At the RPBE//r²SCAN+rVV10 level, the reaction Ta(NMe2)5 → Ta(NMe2)4* + NMe2* (dissociative adsorption) on clean Ru(0001) (surface supercell of 1.01 nm²) (remark: not checked against measurements; other bonds change too) shows a reaction energy (from the separated reactants to the product) of 2.24 eV.
According to r²SCAN+rVV10//rev-vdW-DF2, acac* + N<sub>2</sub>H<sub>4</sub>* → Hacac* + NH<sub>2</sub>NH* on Mo(111) (Hacac: acetylacetone (enol), acac: acetylacetonate) (remark: not checked against measurements) has a reaction energy (each species adsorbed separately) of -0.11 eV.